Simulation summary

Formula, Space group, System, Functional, Remark, Result
RhF3, Fd-3m, "O substituting for F, 1 in 24", HSE, -, lattice constant a 10.28 Å; mean distance from the doped site to its 2 nearest neighbours 1.861 Å; change in volume per atom -0.363 %
CoCuSn2, P-6m2, "neutral Sn vacancy (next to 6 Co), 32-atom cell", LDA, -, density of states within about 0.4 eV of the Fermi level 0.786 states/eV per atom
Na2MnTiS4, P2/m, "Fe substituting for Mn, 1 in 4", GGA-PBEsol, doubtful, spin polarisation near the Fermi level 20.93 %; net spin moment of the cell 1.036 μB
Pt2Se3Te, P3m1, "neutral Pt vacancy (site 2 of 4), 36-atom cell, from the pure elements", OFR2, doubtful: it includes the strain energy of another functional's geometry, defect formation energy 2.16 eV
AuNi₅Se₈, "F-43m, No. 216", "neutral vacancy on the Se sublattice (next to 1 Au and 3 Ni), pure-element reservoirs, 28-atom supercell", GGA-PBEsol, -, defect formation energy 1.20 eV
Zr6FeAl2, P-62m, "neutral Al-on-Zr antisite (14-fold site), 27-atom cell", HSE, -, density of states within about 0.4 eV of the Fermi level 0.727 states/eV per atom
Y₃Sc₂, "C2/c, No. 15", "(001) face, 8.3 Å thick layer", HSE, -, density of states within about 0.2 eV of the Fermi level 1.426 states/eV per atom
Sc3GeN, P4/mbm, -, r²SCAN+SOC, doubtful: it includes the strain energy of another functional's geometry, energy of formation -1.32 eV/atom
SrAgZn2In, C2, "Au substituting for Ag, 1 in 5", r²SCAN+SOC, -, density of states within about 0.4 eV of the Fermi level 0.469 states/eV per atom
ScPdIn₂, "C2/m, No. 12", -, r²SCAN+rVV10, -, density of states within about 0.4 eV of the Fermi level 0.543 states/eV per atom
Mg2GaGe, P21/m, "(010) surface, 7.9 Å film", LDA, doubtful: it includes the strain energy of another functional's geometry, surface energy 0.94 J/m2
YScAsSe, "R3m, No. 160", "neutral vacancy on the Y sublattice, pure-element reservoirs, 52-atom supercell", optB86b-vdW, doubtful: it includes the strain energy of another functional's geometry, defect formation energy 2.79 eV
Nb₁₁Mo, "Cmmm, No. 65", "(010) face, 20.8 Å thick layer", HSE03, -, work function 4.63 eV
SnSb₃Te₆, "Cm, No. 8", -, r²SCAN+D3(BJ), -, volume 32.3 Å³/atom
ScIrCoIn, "F-43m, No. 216", "(110) face, 4.4 Å thick layer", r²SCAN+SOC, -, surface energy 1.37 J/m2
Mg25Mn2Se27, I-4m2, middle pair, GGA-PBEsol, -, net spin moment of the cell 10 μB; largest spin moment on one atom 4.254 μB; interaction energy of the pair (negative for attraction) -0.004 eV
Mo₂CrMn₃, "R-3m, No. 166", "neutral Mo on the Cr site, pure-element reservoirs, 24-atom supercell", HSE, doubtful: it includes the strain energy of another functional's geometry, defect formation energy -0.67 eV
HfAuAl, "P-62m, No. 189", "(10-10) face, 11.7 Å thick layer", r²SCAN, -, surface energy 2.08 J/m2
Pd3CuGa2, P4/mmm, "Pt substituting for Cu, 1 in 4", HSE, -, density of states within about 0.4 eV of the Fermi level 0.264 states/eV per atom
4H-Ge, -, "substitutional Cr atom (site 2 of 2), 1 in every 32 substituted", r²SCAN, -, lattice constant a 4.006 Å; lattice constant c 13.16 Å; mean distance from the doped site to its 4 nearest neighbours 2.453 Å; change in volume per atom 0.328 %
NiSnBi, -, "(11-20) film, with a thickness of about 8 Å, orientation given in the ordered crystal's own axes", GGA-PBEsol, -, lattice constant a 7.350 Å; lattice constant b 8.962 Å; mean distance to the nearest neighbour 2.566 Å; height between the outermost atoms 6.551 Å
epsilon-Fe, -, "substitutional Si atom, 1 in every 36 substituted", r²SCAN, -, density of states within about 0.4 eV of the Fermi level 0.991 states/eV per atom; spin polarisation near the Fermi level -66.59 %; largest spin moment on one atom 2.603 μB
HfVPd₃Te₁₀, "P1, No. 1", "neutral vacancy on the Te sublattice (site 9 of 10), supercell of 30 atoms", r²SCAN, -, density of states within about 0.4 eV of the Fermi level 0.473 states/eV per atom; spin polarisation near the Fermi level 13.36 %; net spin moment of the cell 2.141 μB; largest spin moment on one atom 1.517 μB
Zr₃AuC, "Cmcm, No. 63", -, r²SCAN, -, energy of formation -0.79 eV/atom
Rh₂Sn, "Pnma, No. 62", "(001) face, 16.0 Å thick layer", GGA-PBEsol, -, surface energy 1.79 J/m2
RuPtNi₂Al₂, "P4mm, No. 99", "(110) face, 7.9 Å thick layer", LDA, -, theoretical band gap 0.00 eV
SrTa₂O₆, "Pnma, No. 62", "substitutional As impurity at the O site (site 2 of 4), 1 in every 24 substituted", r²SCAN+D3(BJ)-ATM, -, net spin moment of the cell 1 μB; largest spin moment on one atom 0.401 μB
Cr₁₆Si₂Al₉, "C2/m, No. 12", short dopant–dopant distance, r²SCAN, -, density of states within about 0.4 eV of the Fermi level 0.663 states/eV per atom; interaction energy of the pair (negative for attraction) 0.135 eV
AlB2-type ScB₂, -, "substitutional Na impurity at the Sc site, 1 in every 8 substituted", r²SCAN, -, lattice constant a 3.137 Å; lattice constant c 3.565 Å; mean distance from the doped site to its 12 nearest neighbours 2.580 Å; change in volume per atom 0.743 %
B₂NP, "Pmc2₁, No. 26", "(110) face, 5.0 Å thick layer", r²SCAN, -, surface energy -0.31 J/m2
GaAl₂N₃, "I-4m2, No. 119", "(100) face, 7.8 Å thick layer", r²SCAN, -, electron affinity 3.20 eV
SrLaBiZrO6, R3, -, GGA-PBEsol, doubtful: two programs disagree under PBEsol, elastic Debye temperature 322.2 K